Computed values

With rev-vdW-DF2, we obtain for the band of the O-H stretch of weakly hydrogen-bonded OH bonded to Si (one mode per cell) at the reacting site before the step O-SiMe3* + InMe3 → O-InMe2* + SiMe4 (earlier: SiMe3(NMe2) binds at O-H and loses NMe2 as HNMe2) on hydroxylated α-cristobalite SiO2(101) (single silanols, 4.9 OH/nm²) (in-plane cell area of 1.6 nm²) (remark: not checked against measurements) an integrated IR absorption intensity per cell, polarised along the surface normal of 1.2 km/mol.